According to RPBE//r2SCAN+rVV10, the etch step F2(g) → F (on the site's own Si and its neighbour Si) + F (on the site's own Si), with the surface's Si-Si (the named bond) parted (the first reaction of F2 near the Si-Si chain bond of (*Si)(*SiF)SiF2; once the site has reacted with 1 F2) on (110)-oriented silicon in which every top surface atom carries one F atom (1.25 nm² cell) (remark: not checked against measurements) has an energy change on adsorption of the intact reactant (negative if bound) of 0.08 eV and a product energy relative to the separated reactants of -5.77 eV.

According to HSE, Ga on Si's site near the interface of Si3N4 on the polar faces of Al0.25Ga0.75N (2.8 Å into the amorphous Si3N4 from interface 2, the N face, (000-1), of Al0.25Ga0.75N against Si3N4, at a site bonded to 4 N) (remark: one site in one model; a metastable level; not converged with the cell's size; this method missed its lab check) has an ε_vert(0→-1) − E_VBM(Al0.25Ga0.75N) of 2.78 eV, a reorganisation energy released in charge state -1 after vertical charge transition from 0 of 1.29 eV, an ε_vert(-1→0) − E_VBM(Al0.25Ga0.75N) of 0.81 eV, a reorganisation energy released in charge state 0 after vertical charge transition from -1 of 0.68 eV and a configuration coordinate displacement ΔQ for the 0/-1 transition of 2.5 amu^½ Å.